MoF6 adsorbed on bare β-Si3N4(0001), coverage 0.67 per nm², intact / HSE06-D3//r2SCAN+rVV10 (remark: not checked against measurements; partly dissociated, with a bond stretched by over 18%; the gap nearly closes, so it's sensitive to the cell and method; the surface is metastable, as it has a lower form; at best metastable, as a reacted form is lower in r2SCAN+rVV10) / adsorption energy (negative if bound): -1.72 eV
SiH2Cl2 adsorbed on bare IrO2(110), coverage 0.83 per nm², intact / r2SCAN+rVV10 (remark: this method missed its lab check; the thin slab distorts; at best metastable, as a reacted form is lower in r2SCAN+rVV10) / adsorption energy (negative if bound): -2.05 eV
aniline adsorbed on fluorinated α-Al2O3(0001), with 5.1 terminal F and 5.1 bridging F per nm², adsorbed without dissociation, 0.73/nm² / RPBE-D3//r2SCAN+rVV10 (remark: not checked against measurements) / adsorption energy (negative if bound): -1.27 eV
CH$_3$CH(CH$_3$)OH on F-precovered Rh(111) (9.9 F/nm²), supercell area of 1.01 nm² / r2SCAN+rVV10//rev-vdW-DF2 (remark: the same calculation in rev-vdW-DF2 missed its lab check on clean surfaces; the slab's lower magnetic state isn't used) / adsorption energy (negative if bound): -1.87 eV / change in adsorption energy from the clean surface (positive if weaker): -0.84 eV
Ru(CH3)Cp(CO)2 adsorbed on Ru(0001) precovered with 7.5 CO per nm², 1.59 nm² cell / r2SCAN+rVV10//rev-vdW-DF2 (remark: the same calculation in rev-vdW-DF2 missed its lab check on clean surfaces) / adsorption energy (negative if bound): -2.97 eV
MoF$_6$* on CH$_3$-precovered Si-terminated t-MoSi$_2$(112) (6.5 CH$_3$ per nm²), supercell area of 1.24 nm² / rev-vdW-DF2 (remark: this method missed its lab check on clean surfaces; the surface itself rearranges; the layer rearranges into a higher form than its reference, and a lower one may exist; the layer has a lower arrangement that the search missed; may include a further rebuilding of the surface) / adsorption energy (negative if bound): -0.95 eV
HCN surface species on a Ni$_2$Al$_3$(10-11) slab with aluminum termination / r2SCAN+rVV10//rev-vdW-DF2 (remark: the same calculation in rev-vdW-DF2 missed its lab check) / adsorption energy (negative if bound): -2.66 eV / formation energy (against CH4(g), NH3(g) and H2(g)): 0.92 eV
BMe3 adsorbed on bare monoclinic HfO2(-111), coverage 0.76 per nm², intact / HSE06-D3//r2SCAN+rVV10 (remark: not checked against measurements) / adsorption energy (negative if bound): -1.50 eV
CH$_3$ on Al-terminated Al$_3$Ta(110) with 5.7 I atoms per nm² preadsorbed, supercell area of 1.4 nm² / RPBE//rev-vdW-DF2 (remark: the same calculation in rev-vdW-DF2 missed its lab check on clean surfaces; the layer rearranges into a higher form than its reference, and a lower one may exist) / adsorption energy (negative if bound): -0.98 eV / change in adsorption energy from the clean surface (positive if weaker): 0.82 eV
freestanding WSe$_2$ monolayer with adsorbed NO, adsorbed without dissociation, 0.66/nm² / RPBE-D3//r2SCAN+rVV10 (remark: not checked against measurements) / adsorption energy (negative if bound): -0.14 eV
atomic Cl adsorbed on Ni/Si-terminated NiSi(111) precovered with 1.9 Me-amd per nm², 1.54 nm² cell, Me-amd: N,N'-dimethylacetamidinate / RPBE//rev-vdW-DF2 (remark: the same calculation in rev-vdW-DF2 missed its lab check on clean surfaces; the layer rearranges into a higher form than its reference, and a lower one may exist; the search may have missed a lower arrangement of the layer) / adsorption energy (negative if bound): -3.81 eV
GaMe3 adsorbed on Si(111), with one OH on each top Si atom, adsorbed without dissociation, 0.87/nm² / RPBE-D3//r2SCAN+rVV10 (remark: not checked against measurements; an idealized termination) / adsorption energy (negative if bound): -0.54 eV
Al(C2H5)3 adsorbed on Al-terminated Al3Ti(110) precovered with 17.9 Ti per nm², 1.4 nm² cell / rev-vdW-DF2 (remark: this method missed its lab check on clean surfaces; the program warned about an electronic state; an adsorbed state may be short-lived; it may split as it lands) / adsorption energy (negative if bound): -3.69 eV
adsorption of ZrCl$_4$ on fluorinated wurtzite ZnO(0001) carrying 5.6 bridging F per square nanometre, adsorbed without dissociation, 0.92/nm² / r2SCAN+rVV10 (remark: not checked against measurements; the slab has an unscreened polarization field; at best metastable, as a reacted form is lower in r2SCAN+rVV10; a bond of the surface opens) / adsorption energy (negative if bound): -2.97 eV
Si$_2$H$_6$ on the bare (110) surface of rutile TiO$_2$, adsorbed without dissociation, 0.87/nm² / r2SCAN+rVV10 (remark: not checked against measurements; depends on the slab's thickness; at best metastable, as a reacted form is lower in r2SCAN+rVV10) / adsorption energy (negative if bound): -0.67 eV
Ni(PF$_3$)$_4$ adsorbed on the H-precovered (11.0 nm⁻²), Al/Ni-terminated NiAl(110) surface, supercell area of 1.64 nm² / r2SCAN+rVV10//rev-vdW-DF2 (remark: the same calculation in rev-vdW-DF2 missed its lab check on clean surfaces) / adsorption energy (negative if bound): -0.62 eV / change in adsorption energy from the clean surface (positive if weaker): -0.10 eV